Simulation summary

β-Ga2O3 (C2/m), Br on O's site, threefold (two octahedral Ga neighbors) O site, charge +1 by PBEsol → on-site force constant of Br along the softest direction 8.0 eV/Å², middle eigenvalue of the on-site force-constant matrix of Br 9.5 eV/Å², on-site force constant of Br along the stiffest direction 15.3 eV/Å²